Mo3 S6 Se2 V1 (Imm2, orthorhombic), Se-site Te, 1 in 4 by SevenNet-l3i5 (machine-learned potential) (remark: doubtful: it includes the strain energy of another functional's geometry) => substitution energy 0.73 eV
NiAs-type AlAs (P63/mmc, hexagonal), As-site N, 1 in 24 by HSE06 => substitution energy 0.34 eV
gamma-MoC (P-6m2), V substituting for Mo, 1 in 18 by PET-OMat-S (machine-learned potential) => substitution energy -0.12 eV
cubic double perovskite Sr2AlTaO6, Ta-site Cu, 1 in 4 by HSE06 => substitution energy 13.93 eV
Fe2 Ga1 Si1 (P4/mmm, tetragonal), Fe-site Co, 1 in 16 by PBEsol => substitution energy -0.34 eV
Ag3 Na1 Te4 Ti1 (P-43m, cubic), Ag-site Mn, 1 in 12 by AM05 (remark: doubtful: it includes the strain energy of another functional's geometry) => substitution energy 0.82 eV
Mo1 N1 Ta1 (P4/nmm, tetragonal), Ta-site Re, 1 in 8 by r2SCAN-L (remark: doubtful: it includes the strain energy of another functional's geometry) => substitution energy 3.29 eV
In4Al3Sb7 (Cm), Bi substituting for Sb (site 5 of 7), 1 in 21 by PBEsol+D3(BJ) (remark: doubtful: it includes the strain energy of another functional's geometry) => substitution energy 0.37 eV
Na2NbF6 (P42/mnm), Sb substituting for Nb, 1 in 4 by r2SCAN (remark: doubtful) => substitution energy 2.64 eV
In2 N3 Ti5 (R-3m, rhombohedral), In-site Ge, 1 in 8 by LDA (remark: doubtful: it includes the strain energy of another functional's geometry) => substitution energy -0.16 eV
Ca2 Pt1 Rh3 (R-3m, rhombohedral), Ca-site Ba, 1 in 8 by r2SCAN => substitution energy 1.16 eV
PdNb2Se6 (C2/m), As substituting for Se (site 2 of 3), 1 in 30 by r2SCAN (remark: doubtful: it includes the strain energy of another functional's geometry) => substitution energy 1.38 eV